DFT results

SCAN gives the (110) surface of NaGaO₂ [No. 122] (7.3 Å film) (remark: doubtful: it includes the strain energy of another functional's geometry) a surface energy γ of 1.26 J/m^2.